Calculated properties

Q: What does HSE give for Cr on Ge's site in diamond-cubic Ge (space group Fd-3m) (at the measured lattice, charge -1, spin 3/2, about C3v symmetry, nucleus: Ge with 4 Ge at 2.43 to 2.46 Å, 3.96 Å from the atom with the most spin, mean of 3 alike) (remark: may be spin-contaminated; sensitive to the k-mesh; rough, as it's sensitive to the k-mesh; the isotropic part lacks core polarization)?
A: The smallest-magnitude principal value of the ⁷³Ge hyperfine tensor is -2.35 MHz, the ⁷³Ge A-tensor principal component (second largest in magnitude) is -2.82 MHz and the principal component of A(⁷³Ge) with the largest absolute value is -2.82 MHz.